- 2H-WTe2 (P63/mmc): PBEsol on HSE06 bands+SOC electron mobility at 300 K (mean over directions) 128.8 cm²/(V s), electron mobility at 300 K (in the basal plane) 137.8 cm²/(V s), electron mobility at 300 K (along c) 110.6 cm²/(V s), hole mobility at 300 K (mean over directions) 703.2 cm²/(V s), hole mobility at 300 K (in the basal plane) 963.3 cm²/(V s), hole mobility at 300 K (along c) 182.9 cm²/(V s)
- InAl2P2As (I-4m2): PBEsol on HSE06 bands+SOC electron mobility at 300 K (mean over directions) 334.4 cm²/(V s), electron mobility at 300 K (in the basal plane) 307.7 cm²/(V s), electron mobility at 300 K (along c) 387.8 cm²/(V s), hole mobility at 300 K (mean over directions) 220.6 cm²/(V s), hole mobility at 300 K (in the basal plane) 240.3 cm²/(V s), hole mobility at 300 K (along c) 181.2 cm²/(V s)
- InAlN2 (P3m1), -1% biaxial strain in the (11-20) plane: PBEsol on HSE06 bands+SOC electron mobility at 300 K (mean over directions) 919.5 cm²/(V s), electron mobility at 300 K (in the strained plane, on average) 908.3 cm²/(V s), electron mobility at 300 K (normal to the strained plane) 941.8 cm²/(V s), hole mobility at 300 K (mean over directions) 53.84 cm²/(V s), hole mobility at 300 K (in the strained plane, on average) 61.41 cm²/(V s), hole mobility at 300 K (normal to the strained plane) 38.71 cm²/(V s)
- BeHgS2 (I-42d): PBEsol on HSE06 bands+SOC electron mobility at 300 K (mean over directions) 156.9 cm²/(V s), electron mobility at 300 K (in the basal plane) 177.6 cm²/(V s), electron mobility at 300 K (along c) 115.5 cm²/(V s), hole mobility at 300 K (in the basal plane) 20.68 cm²/(V s)
- Mg3HgO4 (C2/m): PBEsol on HSE06 bands+SOC electron mobility at 300 K (mean over directions) 161.6 cm²/(V s)
- GeSiC2 (R3m), at 5 GPa: PBEsol on HSE06 bands+SOC (remark: doubtful) electron mobility at 300 K (mean over directions) 942.1 cm²/(V s), electron mobility at 300 K (in the basal plane) 832.5 cm²/(V s), electron mobility at 300 K (along c) 1162 cm²/(V s), hole mobility at 300 K (mean over directions) 334.0 cm²/(V s), hole mobility at 300 K (in the basal plane) 474.8 cm²/(V s), hole mobility at 300 K (along c) 52.37 cm²/(V s)
- ScSH (P-6m2): PBEsol on HSE06 bands+SOC electron mobility at 300 K (mean over directions) 104.2 cm²/(V s), electron mobility at 300 K (in the basal plane) 131.2 cm²/(V s), electron mobility at 300 K (along c) 50.34 cm²/(V s), hole mobility at 300 K (mean over directions) 1110 cm²/(V s), hole mobility at 300 K (in the basal plane) 1495 cm²/(V s), hole mobility at 300 K (along c) 339.7 cm²/(V s)
- zincblende CdTe (F-43m), +1.5% shear strain between [110] and [001]: PBEsol on HSE06 bands+SOC electron mobility at 300 K (mean over directions) 1212 cm²/(V s), hole mobility at 300 K (mean over directions) 101.1 cm²/(V s) [experimental value: unstrained CdTe (F-43m): hole mobility = 100 cm²/(V s) (maximum value); unstrained CdTe (zincblende, F-43m): electron mobility = 1000 cm²/(V s) (300 K)]